1. tetragonal RuNiAl2 in P4/mmm, No. 123: DFT (PBE) lowest optical phonon at the zone centre (negative if imaginary) 158.7 cm⁻¹
2. Sr2SnGeF8 in P4mm, on the lattice of Ba2SnGeF8: HSE06@PBE theoretical smallest direct gap 4.885 eV
3. orthorhombic TiTaNb2Co4 in Amm2, No. 38, +1.6% uniaxial strain parallel to [001]: r2SCAN meta-GGA density of states within about 0.2 eV of the Fermi level 0.831 states/eV per atom, energy relative to the unstrained cell 1.766 meV/atom, uniaxial stress, positive in tension 2.623 GPa
4. δ-TiN: TPSS (remark: without LO-TO splitting) top optical phonon 541 cm-1
5. orthorhombic BaPbZr2O6 in Pmm2, No. 25, (001) plane strained biaxially by +3%, remaining dimensions unchanged: rSCAN (remark: doubtful) mean electron mass 0.74 m_e
6. Nb5N6 in P63/mcm, +3% biaxial strain in the (11-20) plane: DFT-LDA strain normal to the (11-20) plane -1.943 %
7. Ga3PAs2 in Cm, Cm order: DFT (PBEsol) volume 21.8 Å³/atom
8. NaBiF2Br2 in P4mm, +2% biaxial strain in the (001) plane: GW (G0W0@PBE) theoretical smallest direct gap 3.187 eV